Formula  Symmetry  System  Method  Remark  Result
La₂WMoC₃  Cm  -  HISS  -  density of states N(E) averaged over approximately EF ± 0.2 eV 0.253 states/eV per atom
TaCo₆Al₅(010) surface  Cmmm  d_slab = 18.3 Å  DFT (PBEsol)  -  density of states N(E) averaged over approximately EF ± 0.2 eV 0.663 states/eV per atom; highest spin magnetic moment among all atomic sites 0.000 μB
AlB2-type ScB2  P6/mmm  -  vdW-DF3-opt2  -  density of states N(E) averaged over approximately EF ± 0.2 eV 0.313 states/eV per atom; average band velocity magnitude at EF 5.929 10⁵ m/s
Cu₂P  -  film with its surfaces parallel to the (111) planes, ca. 12 Å thick, outermost copper exchanged for palladium  HISS+SOC  -  density of states N(E) averaged over approximately EF ± 0.2 eV 0.386 states/eV per atom
CdSn₄Se₅  -  film with its surfaces parallel to the (001) planes, approx. thickness: 15 Å, orientation: {100} (parent cubic basis), substitution: S for outermost Se  vdW-DF3-opt1  -  density of states N(E) averaged over approximately EF ± 0.2 eV 0.149 states/eV per atom
LaPtAuGa₂(110) surface  P4/nmm  d_slab = 8.7 Å  hybrid DFT (HSE06)  doubtful  density of states N(E) averaged over approximately EF ± 0.2 eV 0.494 states/eV per atom
Ba₂SrAg(100) surface  Pnma  d_slab = 8.5 Å  hybrid DFT (HSE06)  -  density of states N(E) averaged over approximately EF ± 0.2 eV 1.026 states/eV per atom
Mg2LaZn2Sn2  R-3m  (11-20) surface, 4.7 Å film  DFT (PBEsol)  -  density of states N(E) averaged over approximately EF ± 0.2 eV 0.505 states/eV per atom
L21 HfNi₂Sn(110) surface  -  d_slab = 11.0 Å  TM  -  density of states N(E) averaged over approximately EF ± 0.2 eV 0.727 states/eV per atom
full-Heusler NbNi₂Sn(110) surface  -  d_slab = 10.8 Å  DFT (LDA)  -  density of states N(E) averaged over approximately EF ± 0.2 eV 0.598 states/eV per atom
Ti₃Ru(110) surface  P4/mmm  d_slab = 6.4 Å  HSE03  -  density of states N(E) averaged over approximately EF ± 0.2 eV 0.855 states/eV per atom
BaMgAu₂Zn₂(101̄0) surface  P3̄m1  d_slab = 11.7 Å  optB88-vdW  doubtful  density of states N(E) averaged over approximately EF ± 0.2 eV 0.427 states/eV per atom